DFT results

CdSnO2 (Imma)
functional: PBE+D3(BJ)
E_form: -1.05 eV atom⁻¹